{"compound": "SiO2 (amorphous, surface OH: 4.1 nm⁻²)", "system": "band of the symmetric Si-O stretch of OH bonded to Si (mixed with the Si-O stretch of OH bonded to Si; one mode per cell), 1.5 nm² supercell", "method": "r²SCAN+rVV10", "remark": "such values missed their lab check in r2SCAN+rVV10; one small patch, and a learned potential made the glass", "harmonic vibrational frequency [cm^-1]": 904}